- 2H-WSe2 (P63/mmc), Al on W's site: DD-RSH-CAM (remark: this method missed its lab check) highest stable charge 0.00 e, lowest stable charge -2 e
- gas-phase reaction Ir(hfac)(CO)2 + H2 → IrH(CO)2 + Hhfac, hfac: hexafluoroacetylacetonato: transition-state theory on PBE0-D3(BJ)//ωB97M-V (remark: not checked against measurements; the saddle lies below the separated products; oxidative addition wasn't searched) log10 of the rate per molecule in s⁻¹ under 100 Pa of the co-reactant (200 °C) -8.2, log10 of the rate per molecule in s⁻¹ under 100 Pa of the co-reactant (300 °C) -4.8, log10 of the rate per molecule in s⁻¹ under 100 Pa of the co-reactant (400 °C) -2.7
- ordered Hf₀.₅Zr₀.₅O₂ (Pc, monoclinic), complex formed by carbon incorporated on the oxygen sublattice and carbon incorporated on the oxygen sublattice (CO–CO), polar orthorhombic phase, Hf and Zr in alternate (001) planes, charge -2, at a 4-fold site of O and a 3-fold site of O, C1 symmetry, atom: the other of the defect's two C, with 1 C, 3 Zr, 1 Hf and 1 O as neighbours: r2SCAN single-atom (Einstein) wavenumber (stiffest axis, with all other atoms held) 814 cm-1, single-atom (Einstein) wavenumber (middle axis, with all other atoms held) 680 cm-1, single-atom (Einstein) wavenumber (softest axis, with all other atoms held) 443 cm-1
- elementary step MoCl₅* → MoCl₄* + Cl* on CH₃-covered Mo(110) with 3.6 preadsorbed CH₃ per nm², 1.12 nm² cell: RPBE//rev-vdW-DF2 (remark: the saddle has no imaginary mode on a rigid slab; the layer rearranges into a higher form than its reference, and a lower one may exist) energy of the transition state relative to the gas-phase reactant -3.64 eV
- Ru adatom on freestanding 1H-MoS₂ (monolayer) with one Mo atom substituted by Re: HSE06+rVV10 on r2SCAN+rVV10 geometries (remark: not checked against measurements) barrier to pass through the sheet from where it lands 2.69 eV
- RhB (P63/mmc): RPBE + Boltzmann transport (remark: the same calculation in r2SCAN missed its lab check) phonon-limited resistivity at 373 K (along a) 12.7 μΩ cm, phonon-limited resistivity at 373 K (along c) 8.41 μΩ cm, phonon-limited resistivity at 373 K (averaged over directions) 10.9 μΩ cm
- AlFI* dissociation to AlI* + F* on the NiAl(110) surface exposing both Al and Ni: rev-vdW-DF2 Al-F distance in the transition state (breaking bond) 2.73 Å, magnitude of the transition state's imaginary frequency (rigid slab) 79 cm-1, net Bader charge on the adsorbate in the transition state -0.14 e, zero-point correction to the forward barrier -0.02 eV
- low-density amorphous InGaZnO₄ (5.24 g/cm³), O atom (bonded to 1 Ga and 2 Zn; 3.12 Å from the defect) at an O vacancy holding one H (charge -1; as H on metal; the missing O was bonded to 1 In and 2 Zn; nearest metals Zn at 1.9 Å, In at 2.4 Å, Zn at 2.8 Å, Ga at 3.2 Å and Ga at 3.4 Å): r2SCAN (remark: not checked against measurements; a learned potential made the glass; metals trap two of the electrons, and in HSE06 such forms are almost never as stable as charge +1; without the cell's charged background, about 0.2 eV higher per unit of positive charge; with the core hole its sign may differ) initial-state O 1s binding-energy shift (relative to its element's mean in the defect-free film) 0.57 eV, initial-state O 1s binding-energy shift (relative to the same atom without the defect) 0.52 eV